Simulation summary

When rhombohedral lithium antimonate (LiSbO3) [R-3, no. 148] is calculated with r2SCAN+rVV10, the electron DOS mass is 0.45 mₑ, the hole density-of-states effective mass is 15.83 mₑ, the smallest vertical gap to the next band up among states near the conduction band edge is 2.91 eV, the m*e along the lightest axis is 0.41 mₑ, the electron effective mass in the heaviest direction is 0.56 mₑ and the energy separation between the CBM and the opposite-spin conduction band edge is 0.00 eV. We ran r2SCAN on the (110) monoclinic CaLiB9 surface [C2/m, no. 12] and found that its surface formation energy is 2.03 J/m2.